DFT results

Ru2Rh2Pt (space group P-3m1) | r2SCAN | reflectance at a wavelength of 450 nm: 75 % | reflectance at a wavelength of 550 nm: 73 % | reflectance at a wavelength of 633 nm: 76 % | reflectance at a wavelength of 650 nm: 76 %